Computed values

Bi2Rh [C2/m] was studied in r2SCAN+rVV10, where its ρ equals 10.55 g/cm^3, its energy relative to the most stable decomposition products equals 356 meV atom⁻¹, its cohesive energy per atom equals 3.48 eV/atom and its electronic DOS g(EF) equals 0.67 per eV per atom. In experiments on Bi2Rh (β), the density is 11.6 g/cm³ (pycnometric).

Within r²SCAN, LaSbTe [P4/nmm] is found to have a ρ of 6.80 g/cm^3, an energy relative to the most stable decomposition products of 8 meV atom⁻¹, a cohesive energy per atom of 4.39 eV/atom and an electronic DOS g(EF) of 0.22 per eV per atom.

Within r²SCAN, CsCl-type RuTa is found to have a ρ of 14.86 g/cm^3, a cohesive energy per atom of 7.42 eV/atom and an electronic DOS g(EF) of 0.996 per eV per atom. Experiment gives RuTa (L1_0, P4/mmm) a density of 14.83 g/cm³.

ZnPtY2 [Fm-3m] was studied in r²SCAN, where its ρ equals 8.39 g/cm^3, its energy relative to the most stable decomposition products equals 41 meV atom⁻¹, its cohesive energy per atom equals 4.69 eV/atom and its electronic DOS g(EF) equals 0.45 per eV per atom.

SrCu2GeSb [P4/nmm] was studied in PBEsol, where its ρ equals 6.89 g/cm^3 and its electronic DOS g(EF) equals 0.31 per eV per atom.

ZnPtSi [F-43m] was studied in r²SCAN, where its ρ equals 9.80 g/cm^3, its energy relative to the most stable decomposition products equals 58 meV atom⁻¹, its cohesive energy per atom equals 4.41 eV/atom and its electronic DOS g(EF) equals 0.37 per eV per atom.

Within r2SCAN+rVV10, BaSiH6 [R-3m] is found to have a ρ of 3.24 g/cm^3, an energy relative to the most stable decomposition products of 21 meV atom⁻¹ and a cohesive energy per atom of 2.95 eV/atom.

Within r²SCAN, Ca2HgAl [P4/mmm] is found to have a ρ of 4.87 g/cm^3, an energy relative to the most stable decomposition products of 57 meV atom⁻¹, a cohesive energy per atom of 2.45 eV/atom and an electronic DOS g(EF) of 0.44 per eV per atom.

Within r2SCAN+rVV10, Sr2AtIF2 [P4mm] is found to have a ρ of 5.58 g/cm^3 and an energy relative to the most stable decomposition products of 1 meV atom⁻¹.

NbSCl [R3m] was studied in vdW-DF-cx, where its ρ equals 4.67 g/cm^3.

Bi2NaK [P21/c] was studied in r2SCAN+rVV10, where its ρ equals 5.54 g/cm^3, its energy relative to the most stable decomposition products equals 34 meV atom⁻¹ and its cohesive energy per atom equals 2.19 eV/atom.

Within r²SCAN, Al2Pt3La [P6/mmm] is found to have a ρ of 11.87 g/cm^3, an energy relative to the most stable decomposition products of 0 meV atom⁻¹, a cohesive energy per atom of 5.88 eV/atom and an electronic DOS g(EF) of 0.31 per eV per atom.